compound; case; theory; result
third saddle point along the reaction coordinate for Si–O cleavage by HF2⁻ in water (SiO2 modeled as a SiF3-OSi(OH)3 cluster); "no further explicit waters, etchant at 1 mol/L, associative path; at this point: Si-O breaks"; ωB97M-V/SMD//B3LYP-D4; "WBI of the Si–O bond to the leaving group 0.04; IAO partial charge of the central Si 2.08 e; IAO charge q(O) of the leaving atom -0.90 e"
TS1 for Si–O cleavage by HF in the SiO2 cluster model SiF3-OSi(OH)3 in aqueous solution; "6 further explicit waters, etchant at 1 mol/L, associative path; at this point: Si-F forms and H transfer"; ωB97M-V/SMD//B3LYP-D4; "WBI of the Si–O bond to the leaving group 0.78; IAO partial charge of the central Si 2.10 e; IAO charge q(O) of the leaving atom -1.02 e; bond order (Wiberg) of the nascent Si–F bond 0.12"
the third transition state in the aqueous cleavage of the Si-O bond of Si(OH)2F-OSiH3 (a cluster model of SiO2) by water; "6 further explicit waters, in pure water, associative path; at this point: H transfer"; ωB97M-V/SMD//B3LYP-D4; "WBI of the Si–O bond to the leaving group 0.41; IAO partial charge of the central Si 1.91 e; IAO charge q(O) of the leaving atom -0.90 e"
the third intermediate in the aqueous cleavage of the Si-O bond of SiF3-OSi(OH)3 (a cluster model of SiO2) by HF2⁻; "1 further explicit water, etchant at 1 mol/L, associative path; at this point: adduct"; ωB97M-V/SMD//B3LYP-D4; "WBI of the Si–O bond to the leaving group 0.35; IAO partial charge of the central Si 2.02 e; IAO charge q(O) of the leaving atom -0.85 e"
second intermediate in the aqueous cleavage of the Si-O bond of Si(C(CH3)3)(OH)2-OSiH3 (a cluster model of a low-k film or a silane's monolayer) by H3PO4; "3 further explicit waters, etchant at 1 mol/L, associative path; at this point: adduct"; ωB97M-V/SMD//B3LYP-D4; "WBI of the Si–O bond to the leaving group 0.42; IAO partial charge of the central Si 1.76 e; IAO charge q(O) of the leaving atom -0.84 e"
intermediate for Si-O bond breaking in SiO2 wet etching by aqueous F⁻ (cluster model Si(OH)2F-OSiH3); "no further explicit waters, etchant at 1 mol/L, associative path; at this point: adduct"; ωB97M-V/SMD//B3LYP-D4; "WBI of the Si–O bond to the leaving group 0.65; IAO partial charge of the central Si 1.95 e; IAO charge q(O) of the leaving atom -1.03 e"
second intermediate (Int2) for OH⁻ attack on SiF3-OSiH3 (a cluster representing SiO2) leading to Si–O bond rupture in water; "2 further explicit waters, etchant at 1 mol/L, associative path; at this point: adduct"; ωB97M-V/SMD//B3LYP-D4; "WBI of the Si–O bond to the leaving group 0.60; IAO partial charge of the central Si 1.94 e; IAO charge q(O) of the leaving atom -1.04 e"
second intermediate in the aqueous cleavage of the Si-O bond of Si(OSiH3)2(CH3)-OSiH3 (a cluster model of a low-k organosilicate) by HF with H3O⁺; "3 further explicit waters, etchant at 1 mol/L, its parts already together, associative path; at this point: adduct"; ωB97M-V/SMD//B3LYP-D4; "WBI of the Si–O bond to the leaving group 0.31; IAO partial charge of the central Si 1.80 e; IAO charge q(O) of the leaving atom -0.84 e; bond order (Wiberg) of the new Si–F linkage 0.48"
first transition state in the aqueous cleavage of the Si-O bond of Si(OH)3-OC2H5 (a cluster model of deposited SiO2) by water (helped by H3PO4); "3 further explicit waters, etchant at 1 mol/L, associative path; at this point: Si-O forms and H transfer"; ωB97M-V/SMD//B3LYP-D4; "WBI of the Si–O bond to the leaving group 0.52; IAO partial charge of the central Si 1.88 e; IAO charge q(O) of the leaving atom -0.66 e; bond order (Wiberg) of the nascent Si–O bond 0.32"
first intermediate in the aqueous cleavage of the Si-O bond of Si(CH3)F2-OSiH3 (a cluster model of a low-k organosilicate) by HF with H3O⁺; "3 further explicit waters, etchant at 1 mol/L, its parts already together, associative path; at this point: adduct"; ωB97M-V/SMD//B3LYP-D4; "WBI of the Si–O bond to the leaving group 0.64; IAO partial charge of the central Si 1.90 e; IAO charge q(O) of the leaving atom -0.98 e"
second saddle point on the path by which water cleaves the Si–O bond of the SiO2 model compound Si(OSiH3)(OH)2-OSiH3 in aqueous solution; "2 further explicit waters, in pure water, associative path; at this point: H transfer"; ωB97M-V/SMD//B3LYP-D4; "WBI of the Si–O bond to the leaving group 0.56; IAO partial charge of the central Si 1.88 e; IAO charge q(O) of the leaving atom -1.05 e"
intermediate in the aqueous cleavage of the Si-O bond of Si(CH=CH2)(CH3)2-OSiH3 (a cluster model of a silylated oxide or low-k film) by water (helped by H3PO4); "3 further explicit waters, etchant at 1 mol/L, associative path; at this point: adduct"; ωB97M-V/SMD//B3LYP-D4; "WBI of the Si–O bond to the leaving group 0.31; IAO partial charge of the central Si 1.48 e; IAO charge q(O) of the leaving atom -0.85 e"
the third intermediate in the aqueous cleavage of the Si-O bond of Si-OH at a bridgehead of the cage Si(OSiH2O)3SiH (a cluster model of SiO2) by water; "3 further explicit waters, in pure water, associative path; at this point: adduct"; ωB97M-V/SMD//B3LYP-D4; "WBI of the Si–O bond to the leaving group 0.39; IAO partial charge of the central Si 1.87 e; IAO charge q(O) of the leaving atom -0.71 e"
the fourth transition state in the aqueous cleavage of the Si-O bond of SiF3-OAl(OH)2(H2O) (a cluster model of a silicate of Al) by HF2⁻; "3 further explicit waters, etchant at 1 mol/L, associative path; at this point: Si-O breaks"; ωB97M-V/SMD//B3LYP-D4; "WBI of the Si–O bond to the leaving group 0.05; IAO partial charge of the central Si 2.08 e; IAO charge q(O) of the leaving atom -0.97 e"
first transition state in the aqueous cleavage of the Si-O bond of Si(CH3)(OH)2-OH (a cluster model of a low-k organosilicate) by OH⁻; "3 further explicit waters, etchant at 1 mol/L, associative path; at this point: Si-O forms"; ωB97M-V/SMD//B3LYP-D4; "WBI of the Si–O bond to the leaving group 0.71; IAO partial charge of the central Si 1.80 e; IAO charge q(O) of the leaving atom -0.93 e; bond order (Wiberg) of the nascent Si–O bond 0.20"
first transition state in the aqueous cleavage of the Si-O bond of Si(CH3)(OH)2-OSiH3 (a cluster model of a low-k organosilicate) by F⁻; "2 further explicit waters, etchant at 1 mol/L, associative path; at this point: Si-F forms"; ωB97M-V/SMD//B3LYP-D4; "WBI of the Si–O bond to the leaving group 0.63; IAO partial charge of the central Si 1.81 e; IAO charge q(O) of the leaving atom -1.04 e; bond order (Wiberg) of the nascent Si–F bond 0.21"
first transition state in the aqueous cleavage of the Si-O bond of Si(OH)3-OSi(NH2)3 (a cluster model of silicon oxynitride) by OH⁻; "3 further explicit waters, etchant at 1 mol/L, associative path; at this point: Si-O forms"; ωB97M-V/SMD//B3LYP-D4; "WBI of the Si–O bond to the leaving group 0.70; IAO partial charge of the central Si 1.90 e; IAO charge q(O) of the leaving atom -1.01 e; bond order (Wiberg) of the nascent Si–O bond 0.21"
first transition state in the aqueous cleavage of the Si-O bond of Si(OH)F2-OH by F⁻ with NH4⁺; "3 further explicit waters, etchant at 1 mol/L, its parts already together, associative path; at this point: Si-F forms"; ωB97M-V/SMD//B3LYP-D4; "WBI of the Si–O bond to the leaving group 0.81; IAO partial charge of the central Si 2.03 e; IAO charge q(O) of the leaving atom -0.93 e; bond order (Wiberg) of the nascent Si–F bond 0.14"
TS2 for H3PO4-assisted Si–O hydrolysis of Si(OSiH3)(OH)2-OH (SiO2 cluster model) in water; "3 further explicit waters, etchant at 1 mol/L, associative path; at this point: Si-O breaks and 2 H transfers"; ωB97M-V/SMD//B3LYP-D4; "WBI of the Si–O bond to the leaving group 0.36; IAO partial charge of the central Si 1.89 e; IAO charge q(O) of the leaving atom -0.69 e"
second intermediate in the aqueous cleavage of the Si-O bond of SiF3-OSi(NH2)3 (a cluster model of silicon oxynitride) by H3PO4; "3 further explicit waters, etchant at 1 mol/L, associative path; at this point: adduct"; ωB97M-V/SMD//B3LYP-D4; "WBI of the Si–O bond to the leaving group 0.54; IAO partial charge of the central Si 1.94 e; IAO charge q(O) of the leaving atom -0.99 e"
second intermediate in the aqueous cleavage of the Si-O bond of SiF3-OAl(OH)3⁻ (a cluster model of a silicate of Al) by HF with H3O⁺; "3 further explicit waters, etchant at 1 mol/L, its parts already together, associative path; at this point: adduct"; ωB97M-V/SMD//B3LYP-D4; "WBI of the Si–O bond to the leaving group 0.60; IAO partial charge of the central Si 2.07 e; IAO charge q(O) of the leaving atom -0.89 e"
second TS in the Si-O bond-breaking reaction of the SiO2 model cluster Si(OH)F2-OSiH3 with OH⁻(aq); "2 further explicit waters, etchant at 1 mol/L, associative path; at this point: Si-O breaks"; ωB97M-V/SMD//B3LYP-D4; "WBI of the Si–O bond to the leaving group 0.14; IAO partial charge of the central Si 2.02 e; IAO charge q(O) of the leaving atom -1.05 e"
intermediate in the aqueous cleavage of the Si-O bond of Si(OH)3-OTi(OH)3 (a cluster model of a silicate of Ti) by water (helped by H3PO4); "3 further explicit waters, etchant at 1 mol/L, associative path; at this point: adduct"; ωB97M-V/SMD//B3LYP-D4; "WBI of the Si–O bond to the leaving group 0.53; IAO partial charge of the central Si 1.86 e; IAO charge q(O) of the leaving atom -0.77 e"
the third intermediate in the aqueous cleavage of the Si-O bond of SiF3-OH by water (helped by H3PO4); "3 further explicit waters, etchant at 1 mol/L, associative path; at this point: adduct"; ωB97M-V/SMD//B3LYP-D4; "WBI of the Si–O bond to the leaving group 0.45; IAO partial charge of the central Si 2.04 e; IAO charge q(O) of the leaving atom -0.72 e"
second transition state in the aqueous cleavage of the Si-O bond of SiF-O at a bridgehead of the cage Si(OSiH2O)3SiH (a cluster model of SiO2) by HF2⁻; "3 further explicit waters, etchant at 1 mol/L, associative path; at this point: Si-O breaks and H transfer"; ωB97M-V/SMD//B3LYP-D4; "WBI of the Si–O bond to the leaving group 0.23; IAO partial charge of the central Si 2.01 e; IAO charge q(O) of the leaving atom -0.89 e"
third transition state in the aqueous cleavage of the Si-O bond of Si(OH)3-OGe(OH)3 (a cluster model of SiGe's oxide) by H2F3⁻; "3 further explicit waters, etchant at 1 mol/L, associative path; at this point: Si-O breaks and H transfer"; ωB97M-V/SMD//B3LYP-D4; "WBI of the Si–O bond to the leaving group 0.22; IAO partial charge of the central Si 1.95 e; IAO charge q(O) of the leaving atom -0.83 e"